First-principles data

antiparallel bilayer of WSi2N4 midway between AbBcBbA BaAcAaB and AbBcBbA CbBaBbC stacking, site letters run upward through the stack, cations lowercase and anions uppercase / optB86b-vdW (remark: not checked against measurements; sensitive to the choice of valence shells) / energy relative to AbBcBbA BaAcAaB stacking 32.38 meV per unit cell / interlayer separation measured between the facing planes of atoms 3.081 Å
antiparallel bilayer of MoSi2N4 midway between AbBcBbA BaAcAaB and AbBcBbA CbBaBbC stacking, site letters run upward through the stack, cations lowercase and anions uppercase / r²SCAN+rVV10 (remark: not checked against measurements) / energy relative to AbBcBbA BaAcAaB stacking 32.98 meV per unit cell / interlayer separation measured between the facing planes of atoms 3.085 Å